Computed values

At the a hydrogen-like model (on r²SCAN's band mass) level, the point defect Hᵢ in Cu₂HgIn₂S₅ (space group Cm) (remark: a hydrogen-like estimate) shows a depth of the donor charge transition level from the CBM of 0.01 eV and a trap depth of the deepest defect level, relative to the nearest band edge of 0.01 eV.
According to r2SCAN, Rh₂(TeO₃)₃ (space group P6₃/m) has a K0 of 52 GPa.